Calculated properties

According to r²SCAN, the (001) surface of Zr2Si [I4/mcm] has a surface energy σ of 2.12 J/m².
At the r2SCAN, with independent particles level, TaSiAs [No. 129] shows a film extinction coefficient at 365 nm of 3.03 and a refractive index n of the film at 365 nm of 3.73.